{"compound": "isolated Pd adatom on Cu(111) at an A step (square microfacet)", "method": "r²SCAN+rVV10", "distance to the nearest Cu atom (at the step's foot) [Å]": 2.49, "Bader charge (at the step's foot) [e]": -0.27, "magnitude of its Hirshfeld spin moment (at the step's foot) [μB]": 0.00}